Simulation summary

compound  case  method  remark  isotropic hyperfine coupling constant A_iso of the 75As nucleus with the most spin density, charge state +1 [MHz]
As on Ga's site near the interface of Al2O3 on cation-terminated In0.5Ga0.5As(001)  6.5 Å into the In0.5Ga0.5As from interface 1, the upper cation-terminated (001) face of In0.5Ga0.5As against Al2O3, at a site bonded to 4 As  HSE  one site in one model; this method missed its lab check  312.9